Simulation summary

S at the Σ13 (31-40)[0001] STGB in hcp Ru, substituting for Ru 0.6 Å from the boundary plane, one solute atom per 0.83 nm²
functional: r²SCAN
remark: this method missed its lab check
segregation energy from a substitutional site in bulk Ru (negative if bound): -2.41 eV

F solute at the coincidence interface between Ru(0001) and Ti(0001), one solute atom per 1.01 nm², matched at 16:13 surface cells, rotated by 13.9°, Ti strained by 2.2% and 2.2%
functional: GGA-PBEsol
remark: not checked against measurements; an idealized interface, with no sites tried inside the Ti; a lower structure may exist; a lower, rearranged form isn't counted
segregation energy from a substitutional site in bulk Ru (negative if bound) (most stable site): -5.62 eV